We ran HSE on the (Oᵢ–Oᵢ) defect complex in hexagonal La₂O₃ (lowest-energy configuration for each charge state) (remark: the pair may not be bound; not checked against measurements) and found that its change in defect formation energy at -1.5% volumetric strain under hydrostatic deformation, charge state 0 is 239 meV, its change in defect formation energy at +1.5% volumetric strain under hydrostatic deformation, charge state 0 is -234 meV, its strain-induced shift in formation energy under -2% in-plane biaxial strain on (001), charge state q = 0 is 350 meV, its strain-induced shift in formation energy under +2% in-plane biaxial strain on (001), charge state q = 0 is -372 meV, its ΔE_form (-1% strain, uniaxial stress ∥ [100], q = 0, most stable orientation) is -20 meV and its ΔE_form (+1% strain, uniaxial stress ∥ [100], q = 0, most stable orientation) is -88 meV.

When an O atom (bonded to 2 In and 2 Zn; 3.03 Å from the defect) at interstitial H (charge +1; as a hydroxyl; nearest metals Zn at 2.6 Å, Ga at 2.6 Å, Zn at 2.7 Å, In at 2.8 Å and In at 3.2 Å) in non-crystalline InGaZnO₄ formed by cooling at 3 kelvin per picosecond is calculated with LAK on r2SCAN geometries (remark: such values missed their lab check; a learned potential made the glass; includes a lasting rearrangement of the glass), the oxygen-17 quadrupolar coupling C_Q is 1.69 MHz.

We ran transition-state theory on HSE06-D3(BJ)//r2SCAN+rVV10 on the reaction O-[C3H9Si]* + Ru(EtCp)2 → O-Ru(EtCp)* + [C3H9Si]EtCp (Ru(EtCp)2 = bis(ethylcyclopentadienyl)ruthenium) at a full inhibitor layer of (dimethylamino)trimethylsilane (bound by SiMe3(NMe2) + H* → SiC3H9* + C2H7N; 0.7 per nm²) on methylated a-SiO₂ slab modeling SiOCH, bearing 2.8 Si-CH₃ groups and 1.4 OH groups per nm² (1.45 nm² periodic slab, gas held at 10 Pa) (remark: not checked against measurements; a higher saddle may lie on the way; from a constrained structure, not a true saddle; one patch of a glass that a learned potential made; the slab may have a lower form; with estimated vibrations) and found that its log10 k_fwd (k_fwd in s⁻¹, adsorbed reactant) at 250 °C is -25.6.

We ran scalar-relativistic r2SCAN on a neutral He atom interacting with a neutral As atom in vacuum (unrestricted formalism, lowest electronic state obtained) and found that its ⟨S**2⟩ at r = 0.07 Å is 0.76, its ⟨S**2⟩ at r = 0.1 Å is 0.76, its ⟨S**2⟩ at r = 0.125 Å is 0.76, its ⟨S**2⟩ at r = 0.15 Å is 0.76, its ⟨S**2⟩ at r = 0.2 Å is 0.76 and its ⟨S**2⟩ at r = 0.25 Å is 0.76.

We ran PW6B95-D3(BJ)//ωB97X-D3(BJ) on the abstraction ScCl₃(g) + SiH₃(g) → ScCl₂(g) + SiH₃Cl(g) (remark: the same calculation in ωB97M-V missed its lab check on transition metals' reaction enthalpies) and found that its reaction enthalpy ΔHr (298 K) is 41.6 kJ/mol.

We ran r²SCAN on nitrogen substituting for oxygen in amorphous indium zinc oxide with In:Zn = 1:2 (O site originally coordinated by Zn (1.96 Å) and three In (2.22, 2.23, 2.26 Å), EF at the CBM, referenced to ½N₂ and ½O₂) (remark: a learned potential made the glass; not checked against measurements, and a related check on crystals missed; a single hole may be bound too weakly; one site in one model) and found that its formation energy at charge 0 is 4.71 eV.

We ran r2SCAN+rVV10 on polar o-Hf₀.₅Zr₀.₅O₂ with 6.25% of the cations replaced by Ti ((111) film, -1% epitaxial strain, one Hf₁₅Zr₁₅Ti₂O₆₄ SQS supercell) and found that its average effective coordination number of Ti is 6.1, its average bond distance of Ti to its bonded neighbors is 2.021 Å, its average effective coordination number of Hf is 6.8, its average bond distance of Hf to its bonded neighbors is 2.124 Å, its average effective coordination number of Zr is 6.8 and its average bond distance of Zr to its bonded neighbors is 2.136 Å.

When the reaction SiH(CH3)2* → SiHCH3* + CH3* on Ru(0001) is calculated with harmonic transition-state theory on optB88-vdW//rev-vdW-DF2 (remark: the same calculation in rev-vdW-DF2 missed its lab check on barriers; a bond is so stretched that an adsorbate may be little more than its pieces), the lg(k_rev/s⁻¹) at 300 °C, site-normalised, unit coverages is 5.2.

We ran harmonic transition-state theory on RPBE//rev-vdW-DF2 on SiH₃F(ads) → SiH₂F(ads) + H(ads) on Si-terminated NiSi₂(111) and found that its log10(kf/s⁻¹) at 200 °C is 3.3, its log10(kf/s⁻¹) at 300 °C is 4.7, its log10(kf/s⁻¹) at 400 °C is 5.8, its lg(k_rev/s⁻¹) at 300 °C, site-normalised, unit coverages is 0.4 and its log10 of the reaction probability per incident gas molecule at 300 °C is -11.2.

When As on In's site in zinc-blende InSb (space group F-43m) is calculated with HSE (remark: an unsure finite-size correction; a lower state may be missing; spin-orbit coupling matters here, and is left out; this method missed its lab check), the (+1/0) CTL above the VBM is 0.34 eV and the (+1/0) CTL below the CBM is 0.02 eV.

We ran RPBE//rev-vdW-DF2 on the loss of one H atom from adsorbed CH₂NCH₂ to the Ni/Si-terminated NiSi(111) surface, leaving CH₂NCH* and H* (remark: not checked against measurements) and found that its reaction energy with each species adsorbed separately is 0.25 eV.

We ran optB88-vdW//rev-vdW-DF2 on SiHCl₃* → SiCl₃* + H* on Si-terminated HfSi(210) (b < c < a) (remark: the same calculation in rev-vdW-DF2 missed its lab check; it probably has a faster way to split) and found that its activation barrier relative to the adsorbed reactant is 0.01 eV and its energy of the activated complex relative to the reactant in the gas phase is -1.67 eV.

We ran HSE on V_O in monoclinic HfO₂ (at the O site with 4 Hf neighbors (average distance 2.20 Å), spin moment 1 μB in the -1 charge state and 2 μB in the -2 charge state) (remark: the spin is unsure; the host also self-traps holes; such energies were too low in their lab check) and found that its vertical emission energy for radiative hole capture at charge state -2 is 4.95 eV.

We ran PBEsol ΔSCF on r2SCAN+rVV10 geometries on a C atom (in C2H6Al; bonded to 3 H and Al; one of 2 alike) of reacted AlMe3 (split into C2H6Al (on Ge) and CH3 (on Ge)) on unpassivated germanium (100) in the p(2×2) tilted-dimer structure (θ = 0.78 nm⁻²) (remark: its lab check passed, but had no case like this; other products may be lower) and found that its binding energy Eb of the carbon 1s level with respect to the vacuum level of the surface without adsorbates (calibrated to one measured line) is 288.45 eV.

We ran a collision-limit estimate on PBE0-D3(BJ) on the gas-phase reaction Zr(OMe)4(NH2Me) → Zr(OMe)4 + MeNH2 (remark: not checked against measurements) and found that its upper-bound log10 k(p→∞) at 200 °C, with k in s⁻¹ is 10.7, its upper-bound log10 k(p→∞) at 300 °C, with k in s⁻¹ is 11.8 and its upper-bound log10 k(p→∞) at 400 °C, with k in s⁻¹ is 12.5.

When wurtzite Al₀.₆₇Sc₀.₃₃N with Si on 8.33% of the cation sites and C on 8.33% of the anion sites (zero pressure, one Al₂₈Sc₁₆Si₄C₄N₄₄ SQS) is calculated with r2SCAN+rVV10, the longitudinal acoustic velocity along c (open circuit) is 8.95 km/s.